First-principles data

Within r2SCANh, the copper niobium oxide CuNbO$_{3}$ in C2/m (remark: without LO-TO splitting) is found to have a top optical phonon of 908 cm⁻¹.

The (110) surface of intermetallic UMn in Fd$\bar{3}$m was studied in PBEsol, where its surface energy equals 2.42 J/m².

Within HSE06, the lutetium bismuth oxide LuBiO$_{3}$ in R3c is found to have a theoretical band gap of 4.23 eV.

Within HSE06, ZnAg₂GeS₄ in Pc is found to have an energy of formation of -0.50 eV per atom. As measured, ZnAg2GeS4 (phase not stated) has a formation enthalpy of -0.582 eV/atom (298.15 K, from equilibrium with GeS, GeS2 and ZnS, extrapolated from about 500 K, EMF of galvanic cells).

Within G0W0@r2SCAN (with r2SCAN's spin-orbit coupling added), ordered ZnTe$_{0.5}$S$_{0.5}$ in Cm is found to have a theoretical least direct gap by G0W0 with spin-orbit coupling of 2.29 eV and a theoretical excess of the least direct gap over the band gap by G0W0 with spin-orbit coupling of 0.00 eV.

intermetallic Pd$_{5}$Cd$_{3}$ in I4/mmm was studied in r2SCAN+rVV10, where its volume equals 16.1 Å³ per atom.

Within G0W0 with spin-orbit coupling, BiTeI in P3m1 is found to have a theoretical band gap of 0.72 eV. Measurements on it find an optical gap of 0.46 eV (light polarised E parallel to c, possibly direct transition).

Within r2SCAN+rVV10, the cesium sodium sulfide CsNaS in P4/nmm is found to have an energy of formation of -1.32 eV per atom.

RbSO2F in P21/m was studied in r2SCAN+rVV10, where its energy of formation equals -1.96 eV per atom.

the gold antimonide AuSb$_{3}$ in R$\bar{3}$m was studied in linear response in r2SCAN, where its electron-phonon coupling λ in r2SCAN equals 1.04.

intermetallic YPt$_{2}$In in P6$_{3}$/mmc was studied in isotropic Eliashberg theory in PBEsol, where its superconducting temperature by isotropic Eliashberg theory equals 0.2 K.

the indium aluminum nitride InAl$_{2}$N$_{3}$ in Cmc2$_{1}$ was studied in r2SCAN, averaged at 300 K, over all directions, where its mean hole mass equals 1.61 mₑ.

SiS in Cmc21 was studied in HSE06, on the structure from r2SCAN+rVV10, of the electrons alone, at long wavelengths, where its birefringence in HSE06 equals 0.533 and its refractive index in HSE06 equals 2.447.

Within Boltzmann equation in r2SCAN, La2WN3 in Immm is found to have a share of the lattice thermal conductivity that is tunnelling between modes at 300 K by the Boltzmann equation in r2SCAN of 3.49 % and a mean width of the phonons, as a share of their frequency, at 300 K by the Boltzmann equation in r2SCAN of 3.37 %.

The (310) surface of intermetallic Nb$_{3}$Ga$_{2}$ in P4/mbm was studied in r2SCAN, where its work function equals 4.24 eV.

Within r2SCAN, rhombohedral MoB$_{2}$ is found to have an energy of formation of -0.45 eV per atom. Experimentally, MoB2 (hexagonal, P6/mmm) has a formation enthalpy of -96.3 kJ/mol (298 K).